Computed values

CF4 adsorbed on bare α-Al2O3(0001) (coverage 0.73 per nm², intact) was studied in rev-vdW-DF2//r²SCAN+rVV10 (remark: not checked against measurements), where its adsorption energy (negative if bound) equals -0.31 eV. O atom adsorbed on the clean Ru(10-10) surface (coverage 1.09 per nm²) was studied in r²SCAN+rVV10 (remark: this method missed its lab check), where its adsorption energy (negative if bound) equals -5.77 eV and its adsorption energy (against half a free O2 molecule) equals -2.93 eV. Within ωB97M-V//r²SCAN+rVV10, N2O adsorbed on an amorphous Si3N4 surface carrying 4.3 NH2 and 4.3 NH groups per nm² (coverage 0.86 per nm², intact) (remark: not checked against measurements; one small patch, and a learned potential made the glass; the surface is metastable, as it has a lower form) is found to have an adsorption energy (negative if bound) of -0.42 eV. WCl6 on Si0.5Ge0.5(100)-(2×1):H, one H on every dimer atom (coverage 0.82 per nm², intact) was studied in HSE06-D3//r²SCAN+rVV10 (remark: not checked against measurements; the gap nearly closes, so it's sensitive to the cell and method; one random arrangement of the alloy), where its adsorption energy (negative if bound) equals -0.82 eV. SH/α-cristobalite SiO2(101), single-silanol density 4.9 nm⁻² (coverage 0.61 per nm², intact) was studied in RPBE-D3//r²SCAN+rVV10 (remark: the same calculation in r2SCAN+rVV10 missed its lab check), where its adsorption energy (negative if bound) equals -0.33 eV. N2 adsorbed on a free monolayer of h-BN (coverage 0.74 per nm², intact) was studied in HSE06-D3//r²SCAN+rVV10 (remark: not checked against measurements), where its adsorption energy (negative if bound) equals -0.11 eV. Within rev-vdW-DF2//r²SCAN+rVV10, SiH3(NMe2) adsorbed on Si(111), with one H on each top Si atom (coverage 0.87 per nm², intact) (remark: not checked against measurements) is found to have an adsorption energy (negative if bound) of -0.32 eV. Within ωB97M-V//r²SCAN+rVV10, SiMe3(NMe2) adsorbed on bare Cu2O(111) (coverage 0.81 per nm², intact) (remark: not checked against measurements; the surface is metastable, as it has a lower form) is found to have an adsorption energy (negative if bound) of -1.92 eV. SiH4 adsorbed on bare wurtzite ZnO(10-10) (coverage 0.75 per nm², intact) was studied in ωB97M-V//r²SCAN+rVV10 (remark: not checked against measurements; at best metastable, as a reacted form is lower in r2SCAN+rVV10), where its adsorption energy (negative if bound) equals -0.50 eV. Zr(NEtMe)4 adsorbed on a free monolayer of MoS2 (coverage 0.72 per nm², intact) was studied in r²SCAN+rVV10 (remark: not checked against measurements), where its adsorption energy (negative if bound) equals -0.90 eV. Within optB88-vdW//rev-vdW-DF2, adsorbed C2H4 on Rh(111) (remark: the same calculation in rev-vdW-DF2 missed its lab check) is found to have an adsorption energy (negative if bound) of -1.23 eV and a formation energy (against CH4(g) and H2(g)) of 1.09 eV. Within r²SCAN+rVV10, atomic H adsorbed on Ge(110), with one H on each top Ge atom (coverage 0.74 per nm²) (remark: not checked against measurements; at best metastable, as a reacted form is lower in r2SCAN+rVV10; a bond of the surface opens) is found to have an adsorption energy (negative if bound) of -1.02 eV and an adsorption energy (against half a free H2 molecule) of 1.31 eV. Within rev-vdW-DF2, atomic F adsorbed on Mo(110) (remark: this method missed its lab check) is found to have an adsorption energy (negative if bound) of -5.18 eV and a formation energy (against HF(g) and H2(g)) of -1.29 eV. Si2H6 on the AlN(0001) surface with 3/4 ML NH2 and 1/4 ML NH3 on the top Al atoms (coverage 1.00 per nm², intact) was studied in RPBE-D3//r²SCAN+rVV10 (remark: not checked against measurements; the slab has an unscreened polarization field), where its adsorption energy (negative if bound) equals -0.33 eV. TiBr4 adsorbed on the Ti-precovered Si-terminated C54-TiSi2(111) surface (17.6 Ti/nm²) (1.36 nm² cell) was studied in rev-vdW-DF2 (remark: this method missed its lab check on clean surfaces; the program warned about an electronic state; it may split as it lands), where its adsorption energy (negative if bound) equals -6.00 eV. adsorbed BHBr2 on W(110) was studied in r²SCAN+rVV10//rev-vdW-DF2 (remark: the same calculation in rev-vdW-DF2 missed its lab check; some starts fell apart, so it may be short-lived), where its adsorption energy (negative if bound) equals -3.16 eV and its formation energy (against HBr(g), BH3(g) and H2(g)) equals -4.72 eV.